Computed values

formula  space group  functional  calculated band gap [eV]
Zn4BeTe5  No. 82  DD-PBE0  2.47